Computed values

| formula | symmetry | system | theory | remark | result |
|---|---|---|---|---|---|
| ordered Ga0.125Al0.875N | #8 | Mn atom occupying an Al lattice site, an ordered alloy, on the 4b site with 4 N neighbours at a mean 1.89 Å | DD-RSH-CAM | this method missed its lab check on levels | E_ZPL (electron capture, initial charge 0) 3.66 eV; structural relaxation energy after a defect of charge 0 captures an electron 0.88 eV; avg. phonon energy (e⁻ capture at q = 0) 86 meV; lower bound on the electron–phonon coupling strength (Huang–Rhys S) for electron capture at defect charge 0 10.2; classical CC-diagram barrier to nonradiative electron trapping by a defect of charge 0 2.19 eV; emission peak energy for radiative electron capture in charge state 0 2.78 eV |
| cristobalite-like germanium diselenide | #122 | Bi atom occupying a Se lattice site | DD-RSH-CAM | this method missed its lab check on levels | zero-phonon line (ZPL) for hole capture at q = -1 1.99 eV; dFC (hole capture, initial charge state -1) 0.22 eV; mean phonon energy Eph for capture of a hole by the -1 charge state 24 meV; Huang–Rhys factor (lower bound) for hole capture in the -1 charge state 9.2; classical hole capture barrier (q = -1) 3.57 eV; luminescence band maximum for radiative capture of a hole by the defect with charge -1 1.77 eV |
| stibnite Sb2S3 | Pnma | interstitial Ru | r2SCAN+rVV10 with HSE06 band edges | a lower state may be missing | zero-phonon line (ZPL) for hole capture at q = -2 0.97 eV; dFC (hole capture, initial charge state -2) 0.29 eV; mean phonon energy Eph for capture of a hole by the -2 charge state 23 meV; Huang–Rhys factor (lower bound) for hole capture in the -2 charge state 12.8; classical hole capture barrier (q = -2) 0.39 eV; photoluminescence linewidth at 300 K for recombination of a valence-band hole with the defect in charge state -2 0.30 eV |
| ordered In0.125Al0.875N | #8 | Pt atom occupying an In lattice site, an ordered alloy | r2SCAN with HSE06 band edges | - | E_ZPL (electron capture, initial charge +1) 2.87 eV; structural relaxation energy after a defect of charge +1 captures an electron 0.58 eV; avg. phonon energy (e⁻ capture at q = +1) 77 meV; lower bound on the electron–phonon coupling strength (Huang–Rhys S) for electron capture at defect charge +1 7.5; classical CC-diagram barrier to nonradiative electron trapping by a defect of charge +1 2.28 eV; emission linewidth at 300 K for electron capture by the +1 charge state 0.52 eV |